DFT results

With r²SCAN, we obtain for ordered AlP0.4As0.4Sb0.2 in Cm (remark: doubtful) an average electron effective mass of 0.33 m0.
Calculations on thiodithiazyl dichloride in P2_1 with HSE06+D3 yield an average electron effective mass of 1.43 m0.
Calculations on a two-dimensional crystal of ordered WS1.5Te0.5 in P2/m (2L) with LDA yield an average electron effective mass of 0.56 m0.
With r²SCAN, we obtain for Cd2 Cs1 Pb1 Rb1 Se4 in Cm an average electron effective mass of 0.47 m0.
With r²SCAN+rVV10+SOC, we obtain for Ge1 Te4 Ti1 in Cmc2_1 (remark: doubtful: the gap is so narrow that the bands may be inverted) an average electron effective mass of 0.43 m0.
Calculations on ordered In0.25Al0.75P0.75Sb0.25 in R3m with PBEsol yield an average electron effective mass of 0.33 m0.
Calculations on Cs1 Ga1 Hg2 Se4 in I222 with PBEsol yield an average electron effective mass of 0.24 m0.
With TASK, we obtain for CASN in P2_1 an average electron effective mass of 1.18 m0.
With HSE06+D3, we obtain for GeGaSbSe in P3m1 (remark: doubtful: the cells may differ in a second way, such as a distortion that only some of them made, so their differences needn't come from the stated change) an average electron effective mass of 0.15 m0.
With LDA, we obtain for InAl3P2Sb2 in P3m1 (remark: doubtful: the gap is so narrow that the bands may be inverted) an average electron effective mass of 0.20 m0.
With rev-vdW-DF2, we obtain for Sb2 Se4 Te1 in C2/m an average electron effective mass of 0.18 m0.
With HSE06, we obtain for Ag2 Be1 S4 Sn1 in I-4 an average electron effective mass of 0.23 m0.
With optB88-vdW, we obtain for Br3 Ge1 In1 in R-3 (remark: doubtful) an average electron effective mass of 0.49 m0.
With GAM, we obtain for a two-dimensional crystal of ordered Cd0.5Hg0.5Te in P2_1/c (2L) an average electron effective mass of 0.14 m0.
With TASK, we obtain for Ca1 Rb2 Se4 Zn2 in C2/m an average electron effective mass of 0.51 m0.
With PBEsol, we obtain for CsKTe3 in Cmc21 (remark: doubtful) an average electron effective mass of 0.60 m0.